Computed values

Formula; Case; Theory; Remark; Result; expt.
C2/c Nb₂O₅ (001)/Pmn2₁ Cu₂MgSiS₄ (010) junction; -; r2SCAN+rVV10; -; "W_sep 0.48 J m⁻²; shortest distance across the interface 2.00 Å; interface dipole Δ 0.33 eV"; -
GaN/Ta₀.₆P₀.₄O₂.₅ interface; -; dielectric-dependent PBE0; a learned potential made the glass; theoretical electronic band gap of the insulating layer 6.305 eV; -
P6/mmm MgB₂ (101̄1)/Pm3̄m Ni₃Ge (111) junction; -; r2SCAN+rVV10; -; "W_sep 3.38 J m⁻²; shortest distance across the interface 2.04 Å; Φ(MgB₂) − Φ(Ni₃Ge) -1.48 eV"; -
film of Fd3̄m LiZn (111) on P3̄m1 La₂O₃ (011̄1); -; r2SCAN+rVV10 with HSE06 band edges; this method failed a lab check: a barrier's change between two metals on one substrate; "Schottky barrier Φ_n 1.40 eV; Schottky barrier Φ_p 3.87 eV"; -
interstitial Cu at the GaAs/Ge(001) interface; 0.78×10¹⁴ per cm²; r²SCAN; another sort of site lies lower; "E(impurity at interface) − E(impurity in bulk Ge) -0.11 eV; interfacial segregation energy relative to bulk GaAs -0.33 eV"; -
Im3̄m Ir₃Ge₇ (110)/P4̄m2 InGaSb₂ (100) [zincblende (110)] junction; -; r2SCAN+rVV10; this method failed a lab check: work of separation; W_sep 1.33 J m⁻²; -
R3m MoS₂ (0001)/I4̄2d CuBSe₂ (101) heterointerface; -; r2SCAN+rVV10 with HSE06 band edges; -; "hole barrier from MoS₂ into CuBSe₂ -0.51 eV; electron barrier from CuBSe₂ into MoS₂ -1.44 eV"; -
F4̄3m CdTe (110)/P4̄m2 CdZnTe₂ (100) [zincblende (110)] heterointerface; -; HSE06; not checked against measurements; "hole barrier from CdTe into CdZnTe₂ -0.08 eV; electron barrier from CdZnTe₂ into CdTe -0.31 eV"; -
Pm-3m RuAl(110) on F-43m SiC(110); -; r2SCAN+rVV10; -; "shortest distance across the interface 2.18 Å; interface dipole Δ -0.57 eV"; -
Ru (0001) on top of fluorite-structured ThO₂ (111); -; r2SCAN+rVV10 with HSE06 band edges; -; Schottky barrier Φ_n 2.38 eV; -
β-Al₀.₇₅Ga₁.₂₅O₃/β-Al₁.₂₅Ga₀.₇₅O₃ interface grown on β-AlGaO₃(001); -; a dielectric-dependent hybrid+SOC; this method failed a lab check: barrier for holes; hole barrier from β-Al₀.₇₅Ga₁.₂₅O₃ into β-Al₁.₂₅Ga₀.₇₅O₃ 0.151 eV; -
P4/nmm SnO (001)/P6₃/mmc Zr₂N₂S (0001) heterointerface; -; r2SCAN+rVV10 with HSE06 band edges; -; "hole barrier from SnO into Zr₂N₂S 1.04 eV; electron barrier from Zr₂N₂S into SnO -0.15 eV"; -
In_Si substitutional impurity at the ScSi(010)∥Si(001) interface; 1.69×10¹⁴ per cm²; r²SCAN; "a nearly equal site gives another shift; the reference site may not be converged; a lone dopant may differ; an idealized interface; this method failed its lab check"; "E(impurity at interface) − E(impurity in bulk Si) -0.95 eV; interfacial segregation energy relative to bulk ScSi -0.83 eV; partition energy ΔE_part (ScSi − Si) -0.12 eV"; -
TiCu₂Al in contact with 4H-SiC (0001); -; r²SCAN; -; energy per unit interface area 1.83 J m⁻²; -
F-43m InAs(110) on P42/nmc HfO2(100); -; r2SCAN+rVV10 with HSE06 band edges; -; "hole barrier from InAs into HfO₂ 2.94 eV; electron barrier from HfO₂ into InAs -3.07 eV"; -
GaN/La₀.₈Ta₀.₂O₁.₇ interface; -; r2SCAN with hybrid band edges; a learned potential made the glass; hole barrier from GaN into La₀.₈Ta₀.₂O₁.₇ 0.531 eV; -
P41212 TeO2(101) on F-43m SiC(110); -; r2SCAN+rVV10 with HSE06 band edges; -; "hole barrier from TeO₂ into SiC -1.30 eV; electron barrier from SiC into TeO₂ 0.60 eV"; -
Fm3̄m BaF₂ (110)/Pm3̄m Mg₃NF₃ (100) junction; -; r2SCAN+rVV10; -; "W_sep 1.16 J m⁻²; shortest distance across the interface 1.99 Å; interface dipole Δ -1.01 eV"; -
Rh(111) on Ti-ended Ti2AlN(0001) (211 MAX structure); -; r2SCAN+rVV10; this method failed its lab check; "W_sep 6.44 J m⁻²; W_adh (upper limit 2 × metal surface energy) 5.34 J m⁻²; equilibrium contact angle 0 degrees"; -
film of Pm3̄m PdCu₃ (110) on Pnma GdAlO₃ (100); -; r2SCAN+rVV10 with HSE06 band edges; "this method failed a lab check: a barrier's change between two metals on one substrate; 4f levels left out"; "Schottky barrier Φ_n 3.44 eV; Schottky barrier Φ_p 3.40 eV"; -
Cmcm Hf₃AlN (001)/P6₃/mmc Ti₃Al (0001) junction; -; r2SCAN+rVV10; -; "W_sep 3.50 J m⁻²; shortest distance across the interface 2.58 Å; Φ(Hf₃AlN) − Φ(Ti₃Al) -0.35 eV"; -
crystalline HfWN₂–Al₂O₃ interface, with 4.5 interfacial O atoms per nm²; -; r²SCAN; "a learned potential made the glass; this method failed its lab check"; EWF 4.898 eV; -
Si/Ge interface grown on Si₀.₅Ge₀.₅(110); -; HSE06+SOC; -; "electron barrier from Si into Ge 0.392 eV; hole barrier from Si into Ge -0.819 eV; theoretical band gap of Si 0.975 eV; theoretical band gap of Ge 0.548 eV"; the interface of Si with Ge: conduction band offset 0.24 eV (in size, 298 K, n-Ge on p-Si heterojunction, capacitance-voltage), valence band offset 0.4 eV (in size, (111) face, Si deposited on cleaved Ge(111), photoemission)
P6₃/mmc MoS₂ (0001)/Pnma GeS (100) junction; -; r2SCAN+rVV10; -; "W_sep 0.39 J m⁻²; shortest distance across the interface 3.33 Å; interface dipole Δ 0.12 eV"; -
R3̄c AlF₃ (0001)/R3m MoS₂ (0001) junction; -; r2SCAN+rVV10; -; "W_sep 0.18 J m⁻²; shortest distance across the interface 2.94 Å; interface dipole Δ 0.00 eV"; -
Cmcm CaAg (001)/F4̄3m AlAs (110) junction; -; r2SCAN+rVV10; this method failed a lab check: work of separation; W_sep 1.44 J m⁻²; -
crystalline NbWC₂–ZrO₂ interface, with 2 interfacial O atoms per nm²; -; r²SCAN; a learned potential made the glass; "vacuum work function of the separated metal slab 5.659 eV; ideal work of separation with unrelaxed surfaces 3.211 J m⁻²"; -
TiAl(101) on BeAl2O4(101) (olivine structure); -; r2SCAN+rVV10 with HSE06 band edges; -; Schottky barrier Φ_n 3.64 eV; -
4H-SiC/Ta₀.₈Ge₀.₂O₂.₄ interface; -; r²SCAN; a learned potential made the glass; "gate dielectric density 6.350 g cm⁻³; insulator's high-frequency relative permittivity ε_∞ 3.701"; -
P3̄m1 CaCd₂P₂ (101̄1)/I4̄2d MgGeP₂ (110) junction; -; r2SCAN+rVV10; -; "W_sep 0.61 J m⁻²; shortest distance across the interface 2.25 Å; interface dipole Δ -0.68 eV"; -
Fm3̄m HoAs (100)/P4₂/nmc HfO₂ (001) junction; -; r2SCAN+rVV10; this method failed a lab check: work of separation; W_sep 0.87 J m⁻²; -
Pt in contact with AlGaAs₂ (110); -; r²SCAN; -; energy per unit interface area -1.50 J m⁻²; -